Computed values

BaBi2O4 [R-3m]
functional: r2SCAN+rVV10
lowest ω_opt(Γ) (< 0 if imaginary): -36.16 cm^-1

tetragonal HfZr4Cu [#123]
functional: LDA (VWN)
D(E) averaged from about 0.2 eV below to about 0.2 eV above EF: 1.223 states/eV per atom

orthorhombic AgCNS [#58], (001) biaxial strain, ε = +0.75%
functional: r2SCAN meta-GGA
strain energy Es: 0.218 meV per atom
average in-plane stress (σxx + σyy)/2 (tensile > 0): 0.232 GPa

trigonal CaMg2P2 [#164]
functional: MN15-L
harmonic average of the effective mass of holes over crystal directions: 0.427 m₀

CaSr4 [R-3m]
functional: DFT (PBEsol)
atomic volume: 49 Å³ per atom

cubic Cu2Si [#225], in the unit cell of Cu2Ge
functional: WC
lowest ω_opt(Γ) (< 0 if imaginary): 148.9 cm^-1

RbIF [I4/mmm]
functional: HSE06 hybrid DFT
atomic volume: 31 Å³ per atom

MgCu2SiSe4 [Pmn21], +6.75% shear strain between [010] and [100]
functional: optB88-vdW
theoretical Eg: 0.7 eV

orthorhombic HRhSe2 [#31]
functional: DFT (PBEsol)
remark: doubtful: it includes the strain energy of another functional's geometry
formation energy from the elements: -0.2 eV atom⁻¹

In2GaNAs2 [Imm2]
functional: PET-OMAD-S (machine-learned potential)
remark: without LO-TO splitting
highest Γ-point phonon frequency: 490 cm^-1

trigonal Li2SnSTe2 [#156]
functional: PET-OMAD-S (machine-learned potential)
Hill shear modulus: 13.37 GPa
modulus of elasticity (Hill average): 35.86 GPa
elastic stiffness c11: 56.02 GPa
elastic stiffness c12: 36.55 GPa
elastic stiffness c13: 24.51 GPa
elastic stiffness c33: 55.88 GPa

monoclinic TlCl2Br [#8], P = 3 GPa
functional: r2SCAN+rVV10
atomic volume: 26 Å³ per atom

monoclinic Rb2CsKAg4Te4 [#12]
functional: DFT (PBEsol)
polycrystalline longitudinal sound velocity: 2.978 km/s
S-wave velocity of the polycrystalline material: 1.685 km/s
Debye temperature (elastic): 173.0 K

Mo2PtNi [Pmm2]
functional: r2SCAN meta-GGA
atomic volume: 14 Å³ per atom

orthorhombic GeHf3C3Sn [#38]
functional: vdW-DF-cx
D(E) averaged from about 0.2 eV below to about 0.2 eV above EF: 0.351 states/eV per atom

NbSn3S8 [P-3m1]
functional: HSE06 hybrid DFT
D(E) averaged from about 0.4 eV below to about 0.4 eV above EF: 0.257 states/eV per atom